Within DFT-r2SCAN, Ir on the Rh site (Ir_Rh) in RuRhAl₂ (Fm3̄m, no. 225) (sublattice concentration 1/8) is found to have a substitution energy of 0.2 eV.